Computed values

Compound; Symmetry; Theory; Result
MnFeRuAl; F-43m; r2SCAN; cell volume per atom 12.9 Å³ per atom
Pt2FeV; P4/mmm, #123; r2SCAN; "11 component of the elastic stiffness tensor in Voigt notation 315 GPa; 12 component of the elastic stiffness tensor in Voigt notation 181 GPa; 13 component of the elastic stiffness tensor in Voigt notation 143 GPa; 33 component of the elastic stiffness tensor in Voigt notation 355 GPa; 44 component of the elastic stiffness tensor in Voigt notation 138 GPa; 66 component of the elastic stiffness tensor in Voigt notation 189 GPa"
La6FeNi2; P21/c; r2SCAN; "first-neighbor distance r(La–Fe) 2.58 angstrom; first-neighbor distance r(La–Ni) 2.81 angstrom"
Nb3InBi5; P6/mmm; r²SCAN+rVV10; "reflectance at a wavelength of 450 nm 53 %; reflectance at a wavelength of 550 nm 51 %; reflectance at a wavelength of 633 nm 48 %; reflectance at a wavelength of 650 nm 48 %"
Mo2O13P3; P21/c, #14; r²SCAN+U; formation energy -2.22 eV per atom
PaHSeI; R3m, #160; r²SCAN+rVV10; "number of electrons in occupied 6d states per Pa atom 2.6; number of electrons in occupied 5f states per Pa atom 1.8; Pa 5f-band center vs. EF (occupied states) -1.59 eV; number of electrons in occupied 1s states per H atom 1.0; H 1s-band center vs. EF (occupied states) -4.95 eV; number of electrons in occupied 4p states per Se atom 4.3"
CsCl-type SrO; -; r2SCAN; energy separation between the two highest valence bands 0.00 eV
AlCa2O3Cl; P4/nmm, #129; r²SCAN+rVV10 shifted to the HSE06 gap; "long-wavelength refractive index 1.79; electronic part of the relative permittivity (εel) 3.20; RI at 589 nm 1.81; long-wavelength birefringence 0.023; birefringence (λ = 589 nm) 0.025; Abbe's number 56"
PdBaF6; R-3, #148; r2SCAN; "hole eff. mass (ab plane) 4.9 m_e; hole effective mass along the c axis 5.1 m_e"
NbCoRuIr; Pmmm; r2SCAN; cell volume per atom 13.9 Å³ per atom
pyrochlore Ti2Lu2O7; -; r2SCAN; "number of electrons in occupied 5d states per Lu atom 1.1; centre of gravity of the occupied Lu 5d states with respect to the top of the valence band -3.20 eV; number of electrons in occupied 4f states per Lu atom 14; centre of gravity of the occupied Lu 4f states with respect to the top of the valence band -2.30 eV; number of electrons in occupied 3d states per Ti atom 1.9; centre of gravity of the occupied Ti 3d states with respect to the top of the valence band -3.40 eV"
Ruddlesden–Popper Ta2CaLi2O7; Pnma, #62; r2SCAN; formation energy -3.05 eV per atom
ZrRb2Se3; Cmcm, #63; r²SCAN+rVV10; "density of states effective mass for electrons 1.4 m_e; effective density of states in the conduction band at 300 K 4.2e+19 cm⁻³; energy of the next conduction band above the lowest one 0.90 eV; mh* 0.63 m_e; m*_DOS,h 1.5 m_e; hole effective density of states (Nv) at 300 K 4.4e+19 cm⁻³"
FeLiKBr4; I-4, #82; r²SCAN+U+rVV10; "density of states effective mass for electrons 22 m_e; effective density of states in the conduction band at 300 K 2.7e+21 cm⁻³; gap to the next-higher conduction band in the same spin channel 0.30 eV; m*_DOS,h 17 m_e; hole effective density of states (Nv) at 300 K 1.7e+21 cm⁻³; separation of the two highest valence bands in the VBM spin channel 0.29 eV"
Rh2Mg3Sr; P6/mmm, #191; r2SCAN; "Bader partial charge averaged over Sr sites 1.31 e; Bader partial charge averaged over Mg sites 1.37 e; Bader partial charge averaged over Rh sites -2.71 e"
Li6HfZr2N6; P-31m; r2SCAN; "first-neighbor distance r(Li–N) 2.07 angstrom; first-neighbor distance r(Hf–N) 2.23 angstrom; first-neighbor distance r(Zr–N) 2.24 angstrom"
LiAsO3; C2/c; r2SCAN; conduction-band effective mass 0.57 m_e
HfTi2Pd9; P4/mmm; r2SCAN; "principal component of the electric field gradient at the hafnium site -0.52 ×10²¹ V/m²; quadrupole asymmetry parameter for hafnium 0.00; absolute value of the nuclear quadrupole coupling constant of hafnium 42.3 MHz; highest Hf NQR frequency 9.07 MHz; principal component of the electric field gradient at the titanium site 0.41 ×10²¹ V/m²; quadrupole asymmetry parameter for titanium 0.00"
InZn2Sc; Cmcm, #63; r2SCAN; computed bandgap energy 0.00 eV
In3CuSc4; P4/mmm, #123; r2SCAN; "intraband plasma frequency 3.41 eV; RMS Fermi velocity 3.84 ×10⁵ m/s; ρ·λ 17.5 ×10⁻¹⁶ Ω m²; plasma frequency along the direction where it is lowest 2.95 eV; largest principal plasma frequency 3.63 eV; resistivity × MFP along the best axis 15.5 ×10⁻¹⁶ Ω m²"
SnMnCs2Cl6; Fm-3m, #225; r²SCAN+U+rVV10; size of the spin moment per manganese atom with spin-orbit interaction included 4.45 Bohr magnetons
Fe2Cs3F9; P63/mmc, #194; r²SCAN+U; computed direct gap Eg^dir 3.97 eV
BaLi2SiO4; P63cm, #185; HSE06; "computed direct gap Eg^dir 6.31 eV; computed SOC-corrected band gap 6.31 eV"
BiPtTi; R-3m, #166; r²SCAN+rVV10; "number of electrons in occupied 3d states per Ti atom 2.7; Ti 3d-band center vs. EF (occupied states) -2.37 eV; number of electrons in occupied 5d states per Pt atom 8.8; Pt 5d-band center vs. EF (occupied states) -4.29 eV; number of electrons in occupied 6s states per Bi atom 1.9; Bi 6s-band center vs. EF (occupied states) -10.84 eV"